DFT results

[r2SCAN] In2SbGaAlAs5 (Cm, No. 8) (remark: doubtful): average high-frequency dielectric constant = 15.10, static refractive index n(0) averaged over directions = 3.886
[LDA] Na2BiInTe4 (P2/m) (remark: doubtful: it includes the strain energy of another functional's geometry): formation energy = -0.5 eV per atom
[HSE06] Al3In2As5 (I-4m2, No. 119), 1 GPa: lowest optical phonon frequency at Γ (imaginary shown as negative) = 50.85 1/cm
[MS2] SnAuAs (R3m, No. 160): conduction-band effective mass = 0.20 m0
[DD-r2SCANH] Ba2SiGeO6 (Fm-3m): theoretical direct band gap = 2.569 eV
[PBEsol+DMFT] AlMn2Si (P4/mmm, No. 123): max. long-lived d moment (PM state) = 0.980 μB, highest instantaneous on-site magnetic moment of the d electrons = 2.093 μB, quasiparticle mass renormalization = 2.169
[PBEsol] WV2Si2 (P4/mbm, No. 127) (remark: doubtful: the average over energy may be far from the value at the Fermi level itself, and can even change the other way): electronic DOS in a window of about ±0.2 eV centered on the Fermi energy = 0.826 states/eV per atom
[PET-OMat-S (machine-learned potential)] Pt3CuMo4 (Amm2, No. 38): lowest optical phonon frequency at Γ (imaginary shown as negative) = 91.85 1/cm